With rev-vdW-DF2//r2SCAN+rVV10, we obtain for the reaction Br* + H* → HBr(g) (recombinative desorption) at facing atoms of two dimer rows (Si-Br and Ge-H) on otherwise adsorbate-free Si(001)-(2×1) (2.36 nm² cell) (remark: not checked against measurements; a state with two lone dangling bonds may have a lower, spin-polarized form) a reaction energy (to the separated products) of 1.87 eV.
With LAK on r2SCAN geometries, we obtain for an O atom (bonded to 1 In and 2 Zn; 2.83 Å from the defect) at an O vacancy holding one H (charge +1; as H on metal; the missing O was bonded to 2 Ga and 1 Zn; nearest metals Ga at 1.7 Å, Zn at 2.1 Å, Ga at 2.4 Å, Zn at 3.5 Å and Zn at 3.6 Å) in non-crystalline In–Ga–Zn oxide with [In]:[Ga]:[Zn] = 1:1:2 (remark: such values missed their lab check; a learned potential made the glass) a quadrupole coupling C_Q of ¹⁷O of 3.17 MHz.